Calculated properties

With GGA-PBEsol, we obtain for AlB₄Sb₃As₂ in R3m, rhombohedral (+0.75% strain applied along the [112̄0] axis) a unit-cell parameter a of 3.597 angstrom, a lattice parameter c of 47.44 angstrom, a ρ_calc of 5.463 g/cm³, a mean nearest-neighbour (NN) spacing of 2.206 angstrom, a minimum distance from As to its nearest neighbors of 2.062 angstrom and a maximum first-shell As–neighbour separation r_max of 2.182 angstrom.
Calculations on USn in R3̄m, rhombohedral ([0001] axis strained by +2.4%, remaining dimensions unchanged) with DFT-LDA (remark: doubtful) yield a Fermi-surface average of vF of 2.324 10⁵ m/s.
With r²SCAN, we obtain for TaSiGe in P3₁12, trigonal a mean density of states in a window of roughly ±0.2 eV centred on EF of 0.326 states/eV per atom.
Calculations on Sc₄CoPd₂Zn in R3̄m, rhombohedral with HSE yield a V/N of 17.5 Å3/atom.
With PET-OMat-S (machine-learned potential), we obtain for Cu₇Ge in Fm3̄m, cubic an E_f of 0.00 eV per atom.
With DD-r2SCANH, we obtain for Sr₃Bi₂ in R3̄c, rhombohedral a calculated bandgap energy of 1.49 eV.
With r²SCAN, we obtain for Co₂Cu₃In₅ in P3m1, trigonal (pressure: 16 GPa) a V/N of 15.3 Å3/atom.
With HSE, we obtain for a two-dimensional (2D) nanosheet of GaB₃N₂P₂ (+2% in-plane uniaxial strain perpendicular to the shortest lattice vector) a calculated minimum direct band gap of 3.083 eV, a total energy per atom referenced to zero strain of 5.047 meV/atom and a uniaxial stress as force per unit width (positive for tension) of 3.949 N/m.
Calculations on Hf₃Rh₂PdAl₃ in P6̄2m, hexagonal ((0001)-plane biaxial strain: -1%) with mBEEF yield a calculated bandgap energy of 0.00 eV.
Calculations on Ru₄Rh in I4/m, tetragonal with r²SCAN yield a mean density of states in a window of roughly ±0.2 eV centred on EF of 0.958 states/eV per atom.
Calculations on SrGa2 in P6/mmm with r²SCAN yield an elastic stiffness coefficient c13 of 19.04 GPa, an elastic stiffness coefficient c33 of 78.32 GPa, an elastic stiffness coefficient c44 of 30.78 GPa, a Poisson's ratio (Voigt–Reuss–Hill average) of 0.193, a speed of sound (longitudinal, polycrystalline) of 4.490 km s⁻¹ and a transverse acoustic velocity vT in polycrystalline form of 2.769 km s⁻¹.
With GGA-PBEsol, we obtain for CrFe₂Rh in I4̄m2, tetragonal (remark: doubtful) a unit-cell parameter a of 3.606 angstrom, a lattice parameter c of 7.315 angstrom, a ρ_calc of 9.306 g/cm³ and a mean nearest-neighbour (NN) spacing of 2.550 angstrom.